Calculated properties

- intermediate in the gas-phase ligand-exchange reaction IrH₃F₃ + SiH₄ → IrH₄F₂ + SiH₃F, quartet, whose only reacting bonds are the old Ir-F and the new Si-F: ωB97X-D3(BJ) Hirshfeld charge of the first reactant fragment -0.23 e, net spin population on the first reactant fragment 2.03
- clean cobalt (0001) surface, ordered monolayer of the carboxylic acid C7HF5O2 (R-COOH → RCOO* + ½ H2, R = pentafluorophenyl), 2.72 molecules per nm², 1 per cell: r²SCAN+rVV10 on rev-vdW-DF2 geometries (remark: not checked against measurements; uncertain by about 0.2 μB) spin moment change Δms of the FM slab on coating 0.7 μB per molecule
- amorphous In-Zn oxide (In:Zn = 2:1), Zn atom (bonded to 4 O; 3.88 Å from the defect) at interstitial H (charge -1; as H on metal; nearest metals In at 1.9 Å, In at 2.0 Å, In at 2.2 Å, In at 3.0 Å and Zn at 3.3 Å): r2SCAN meta-GGA (remark: such values missed their lab check; a learned potential made the glass; usually not the lowest form at this charge; includes a lasting rearrangement of the glass) C_Q (e²qQ/h) of ⁶⁷Zn 32.3 MHz, electric-field-gradient (EFG) asymmetry η 0.72
- the reaction SiI3CH3* → CH3* + SiI3* on Si-terminated hexagonal MoSi2(10-11): rev-vdW-DF2 r(C···Si) of the scissile bond in the transition structure 2.52 Å, magnitude of the imaginary vibrational wavenumber at the saddle point, slab kept rigid 241 cm^-1, q_Bader(ads) at the TS -0.36 e, E_ZPE(TS) − E_ZPE(IS) -0.05 eV
- [Ca(C₃H₃O₄)(H₂O)₆]⁺(aq), dodecahedral, singlet, ligand bound by 2 carboxyl O, protonated at carboxyl O; ligand, in any protonation state: malonate: B3LYP-D4/C-PCM with 12 explicit outer waters average Ca–O(carboxyl) bond length 2.540 Å, average Ca–OH₂ bond length 2.492 Å, number of hydrogen bonds donated to outer-sphere water molecules 11, number of hydrogen bonds donated to the solute by outer-shell water molecules 6
- a-InGaZnO (In:Ga:Zn = 3:2:1), In atom (bonded to 6 O at 2.07 to 2.32 Å), defect-free, quenched sample 6: r2SCAN meta-GGA (remark: such values missed their lab check, which had only other elements; a learned potential made the glass) quadrupole coupling constant C_Q of ¹¹⁵In -254 MHz, electric-field-gradient (EFG) asymmetry η 0.56
- amorphous Ga-Zn-O with Ga:Zn = 2:1, O atom (bonded to 2 Ga and 1 Zn; 2.60 Å from the defect) at an O vacancy with one H 3.6 Å away (charge -1; as H on metal; the missing O was bonded to 2 Ga and 1 Zn; the metals nearest to the vacant site are Ga at 1.5 Å, Ga at 1.6 Å, Zn at 2.1 Å, Ga at 3.2 Å and Ga at 3.2 Å): HSE06 on r²SCAN geometries (remark: such values missed their lab check; a learned potential made the glass; metals trap two of the electrons; includes a lasting rearrangement of the glass) ¹⁷O quadrupole coupling C_Q (eQV_zz/h) 5.77 MHz
- pristine Mo(110), band of the twist of CH2 bonded to C and Ru (mixed with the rock of CH2 bonded to C and Ru; the higher in wavenumber of 2 such; one mode per cell) at the reacting site after the step Ru(dmbd)(CO)3 → Ru(dmbd)(CO)2* + CO* (dmbd = 2,3-dimethylbutadiene), 1.1 nm² cell: rev-vdW-DF2 (remark: such values missed their lab check in r2SCAN+rVV10; the product may have lower forms) vibrational frequency in the harmonic approximation 775 cm^-1
- β-Si₃N₄(0001) at a coverage of 6.0 F nm⁻² plus 6.0 NH nm⁻², ligand transfer F* + AlCl2(CH3) → Cl* + AlFCl(CH3), which hands Cl to a top Si atom (originally bonded to 3 N and 1 F), 1.50 nm² cell: r²SCAN+rVV10 (remark: not checked against measurements) adsorption energy before reaction (negative if bound) -0.94 eV, net reaction energy including product desorption, relative to the separated reactants 0.42 eV, energy of the adsorbed products relative to the separated reactants, before desorption -0.60 eV, ΔE_des of the gaseous product 1.02 eV
- silyl-transfer reaction Sn(CH₃)₄ + Si₂H₆ → Sn(SiH₃)(CH₃)₃ + SiH₃CH₃ in the gas phase: r²SCAN-D4//ωB97X-D3(BJ) (remark: not checked against measurements) ΔrH(298 K) -37.6 kJ/mol
- aqueous cleavage of the Si-O bond of Si(CH=CH2)(OH)2-OSiH3 (a cluster model of a low-k film or a silane's monolayer) by water (helped by H3PO4), 3 further explicit waters, etchant at 1 mol/L, associative path: PBE0-D3(BJ)/SMD//B3LYP-D4 (remark: this method missed its lab check) Gibbs free energy of the product complex relative to the separated reactants at 25 °C 25.4 kJ/mol
- PF₃* → PF₂* + F* on the Ni/Si-terminated NiSi(010) surface (lattice parameters b < a < c): rev-vdW-DF2 (remark: not checked against measurements) reaction energy with each species adsorbed separately -1.08 eV
- subsurface interstitial B in stepped Ru(10-15), 1.0 B atoms/nm², most stable site up to 2.15 Å deep: rev-vdW-DF2 B z-coordinate relative to the top atoms of the clean slab (positive towards vacuum) -2.18 Å, B–Ru nearest-neighbour distance 1.97 Å, Bader effective charge of B 0.15 e
- RhAl (Pm-3m), randomly placed F atoms on Rh sites, 6.1 per 100 lattice sites, or 12% of the Rh sites: GGA-PBEsol (remark: many defects may have changed form on relaxing) typical F–F nearest-neighbor distance 2.81 Å, typical shortest F–Rh distance for each F atom 2.65 Å, typical shortest F–Al distance for each F atom 1.94 Å, typical Rh–Rh nearest-neighbor distance 2.92 Å, typical shortest Rh–Al distance for each Rh atom 2.54 Å, typical Al–Al nearest-neighbor distance 2.91 Å
- RhCl(CO)₂ on O-precovered Rh(211) (7.5 O/nm²), 1.07 nm² cell: RPBE//rev-vdW-DF2 (remark: the same calculation in rev-vdW-DF2 missed its lab check on clean surfaces; the layer rearranges into a higher form than its reference, and a lower one may exist; an adsorbed state may be short-lived; it may split as it lands) E_ads − E_ads(clean surface), positive if weaker 1.66 eV
- amorphous In-Ga-Zn oxide (In:Ga:Zn = 2:3:1), O atom (bonded to 2 In and 1 Ga; 3.81 Å from the defect) at an O vacancy holding one H (charge -1; as H on metal; the missing O was bonded to 1 In and 2 Ga; nearest metals Ga at 1.7 Å, In at 1.8 Å, Ga at 2.1 Å, Ga at 3.0 Å and Ga at 3.5 Å): LAK on r²SCAN geometries (remark: such values missed their lab check; a learned potential made the glass; the structure isn't a minimum in HSE06; metals trap two of the electrons, and in HSE06 such forms are almost never as stable as charge +1; includes a lasting rearrangement of the glass) ¹⁷O quadrupole coupling C_Q (eQV_zz/h) 4.52 MHz
- orthorhombic disilicon dinitride oxide (Si₂N₂O) (Cmc2₁), P interstitial (Pᵢ), in the lowest form on its migration path: GGA-PBEsol (remark: not checked against measurements) lowest of the three principal elastic dipole components, charge +1, Fermi level pinned to the VBM (positive = lattice dilation) -1.7 eV, elastic dipole tensor, middle principal component, q = +1, EF at VBM, positive if the defect expands the lattice 2.4 eV, largest eigenvalue of the defect force-dipole tensor at charge +1, with the Fermi level at the valence band edge (positive when the defect expands the lattice) 7.5 eV
- reaction Zr(cyclo[CCHCHCHCH])(N(CH3)2)3* → Zr(N(CH3)2)3* + cyclo[CCHCHCHCH]* on Al-terminated D023-ZrAl3(110): optB88-vdW//rev-vdW-DF2 (remark: this method puts whole depositions too far uphill) reaction energy with each species adsorbed separately 0.10 eV
- a-InGaZnO (In:Ga:Zn = 4:1:1), In atom (neighbours O at 2.04, 2.07, 2.13 and 2.15 Å; nearest metal Zn at 3.14 Å; 2.51 Å from the defect) at an O vacancy with one H 4.2 Å away (charge 0; as H on metal; the missing O was bonded to 1 In and 2 Ga; the metals nearest to the vacant site are In at 1.9 Å, Zn at 2.0 Å, In at 2.4 Å, In at 2.5 Å and Ga at 3.4 Å): r2SCAN meta-GGA (remark: not checked against measurements; a learned potential made the glass; the structure isn't a minimum in HSE06; this method's Ga and In couplings were 30 to 70% too small in two measured radicals; the isotropic part lacks core polarization; this form is never the stable one in HSE06) ¹¹⁵In Fermi contact hyperfine coupling -36.7 MHz, principal hyperfine parameter Aii of ¹¹⁵In (smallest in magnitude) -25.9 MHz, A_mid(¹¹⁵In) (hyperfine principal value of intermediate magnitude) -40.5 MHz, strongest principal hyperfine coupling to the indium-115 nucleus -43.8 MHz
- hexagonal Ta₅N₆ (P6₃/mcm), Sn dopant on a N site (Sn_N): PBEsol on r²SCAN geometries (remark: not checked against measurements) heat of solution of tin (references: bulk Sn, N₂) 6.74 eV
- Pt atom inserted into amorphous InGaZnO₄, charge +2, Fermi level at mid-gap, mean over cells' lowest sites: HSE06 on r²SCAN geometries (remark: not checked against measurements; a learned potential made the glass) E_sol (ref. free Pt atom) -5.21 eV
- gaseous Sr(OH)2, name: dihydroxostrontium: G0W0@ωB97X-D3(BJ)//ωB97X-D3(BJ) (remark: not checked against measurements) ionisation energy of occupied level 2, counted from the highest, degenerate levels grouped 9.7 eV, ionisation energy of occupied level 3, counted from the highest, degenerate levels grouped 13.7 eV, ionisation energy of occupied level 4, counted from the highest, degenerate levels grouped 14.6 eV, ionisation energy of occupied level 5, counted from the highest, degenerate levels grouped 27.7 eV
- elemental silicon (Si), Te-C pair (Te_Si–C_Si), in its lowest form at each charge: DD-r²SCAN (+/0) thermodynamic transition level above the valence band edge 0.50 eV, dε(+1/0)/dP, referenced to the VBM -10 meV/GPa, rate of change with pressure of EC − ET for the (+1/0) level -7 meV/GPa
- cubic boron monoarsenide, Si-C pair (Si_B–C_As), charge 0, atom: As with 3 B at 2.05 to 2.08 Å and 1 Si at 2.33 Å, 2.3 Å from the defect: PBEsol ΔSCF on r²SCAN geometries (remark: such values missed their lab check; one k-point can split like atoms by about 0.3 eV) ΔBE(As 3d) vs. defect-free bulk 0.13 eV